compound	symmetry	system	method	remark	result
NiZnBi	#216	-	DFT (r2SCAN)	another defect is cheaper	ΔE for the lowest-energy site swap of two unlike atoms 1.08 eV
BaRu4Sn6	I-42m	(111) surface	RPBE	-	specific surface energy 0.94 J/m²
Ba$_3$ZnIn (010) surface	#63	-	DFT (r2SCAN)	-	molecular NH$_3$ adsorption energy (DFT, r2SCAN) -0.51 eV
MgP2O6	C2/c	-	hybrid DFT (HSE06)	-	magnetic moment per atom 0.00 Bohr magnetons per atom
YTl$_2$ (131) surface	#65	-	DFT (r2SCAN)	-	specific surface energy 0.72 J/m²
Ca$_{24}$Co$_5$AlO$_{36}$	#147	-	r2SCAN+U	-	average volume per atom 12.1 Å³ per atom
Nd$_2$NiCoO$_6$ (11-3) surface	#14	-	DFT (r2SCAN)	4f levels left out	electron affinity E$_{ea}$ calculated with a semilocal XC functional 5.22 eV; IE (semilocal DFT) 5.64 eV
chalcopyrite zinc tin arsenide	#122	-	DD-RSH-CAM with spin-orbit coupling	-	computed bandgap difference (lowest direct − fundamental, DD-RSH-CAM) 0.00 eV
AgMg$_2$InTe$_4$	#121	-	hybrid DFT (HSE06)	-	valence-band N$_v$*K* at the HSE06 level 1.9; minimum effective mass of holes over all directions at the HSE06 level 0.66 m_e; HSE06 hole effective mass along the heaviest direction 0.73 m_e; smallest HSE06 direct gap between the top two valence bands near the band edge 0.00 eV; assured p-type complexity factor at the HSE06 level 1.9; assured hole density-of-states effective mass (HSE06) 1.04 m_e
NiSiO$_3$ (nickel metasilicate)	#15	-	hybrid DFT (HSE06)	-	computed E$_g$ 4.89 eV
KNaZnAs$_2$O$_7$	#14	-	hybrid DFT (HSE06)	-	computed minimum direct band gap 5.22 eV
Sr$_2$Si$_5$N$_8$	#31	-	a search for surface states (r2SCAN)	-	computed extension of empty surface states into the gap from the conduction band edge 0.94 eV; computed intrusion of filled surface bands into the bulk gap 0.13 eV; computed total extent of surface states into the band gap 1.07 eV